{"formula": "hydroxylated α-Al2O3(0001), with 15.3 bridging OH per nm²", "case": "surface O atom (bonded to H and 2 Al, and to Hf of the adsorbate; donating 2 H bonds to O; level with the adsorbate-free surface's top heavy atom) beside the adsorbed product of the step O-Hf(NEtMe)3* + H2O → O-Hf(NEtMe)2(OH)* + HNEtMe (earlier: Hf(NEtMe)4 binds at O-H and loses NEtMe as HNEtMe), coverage 0.73 per nm²", "xc": "PBEsol ΔSCF on r²SCAN+rVV10 geometries", "remark": "its lab check passed, but had no case like this; the product may have lower forms", "O 1s BE (vs. E_vac of the adsorbate-free surface, one-point calibration to experiment) [eV]": 535.64, "oxygen 1s core-electron binding energy shift (ΔCEBE) from the same level in the substrate [eV]": 1.30}
{"formula": "single Cu adatom at a type-A step edge (square microfacet) of Al(111)", "xc": "RPBE", "remark": "the same calculation in r2SCAN+rVV10 missed its lab check on barriers", "Ea for hopping on the upper terrace [eV]": 0.052, "diffusion barrier for hopping along the lower step edge [eV]": 0.490, "energy barrier for an adatom at the upper step edge to hop down to the lower terrace [eV]": 0.258, "additional step-edge barrier for hopping down, taken as descent saddle energy minus terrace saddle energy [eV]": 0.113, "step-descent barrier by exchange, from the upper step edge [eV]": 0.011, "saddle-point energy for step descent by exchange relative to the terrace-diffusion saddle point [eV]": -0.134}
{"formula": "amorphous InGaZnO₄ quenched at 3 K/ps", "case": "Ga atom (bonded to 4 O; 3.20 Å from the defect) at an O vacancy holding one H (charge +1; as H on metal; the missing O was bonded to 1 Ga and 3 Zn; nearest metals Ga at 1.8 Å, Zn at 1.9 Å, Zn at 2.9 Å, Zn at 3.1 Å and Ga at 3.3 Å)", "xc": "HSE06 on r²SCAN geometries", "remark": "such values missed their lab check; a learned potential made the glass; includes a lasting rearrangement of the glass", "C_Q(⁷¹Ga) [MHz]": 31.2}
{"formula": "a free-standing (110) film of 8 cation layers cut from polar orthorhombic (Pca21) Hf0.5Zr0.5O2", "case": "polar axis c, Hf and Zr in alternate planes, with 3 × (O replaced by NH) on each face per 37 Å² cell", "xc": "r²SCAN+rVV10", "remark": "not checked against measurements", "surface stress f along the 5.06 Å cell axis (f > 0 for tension) [N/m]": -3.69, "surface stress perpendicular to the 5.06 Å cell edge (tensile positive) [N/m]": 1.92, "shear surface stress abs(f12) (axis 1 along the 5.06 Å lattice vector) [N/m]": 0.02}